Computed values

formula & system & theory & remark & segregation energy, E$_{seg}$ = E(segregated) − E(most stable site in bulk Ru) [eV] \\
\hline
interstitial C at the asymmetric 64° grain boundary (8 -9 1 12)/(3 2 -5 -18) in hcp Ru & site ranked 2 of 106 from the most stable by a learned potential, 0.8 solute atoms per nm² & r2SCAN & not checked against measurements & -1.48 \\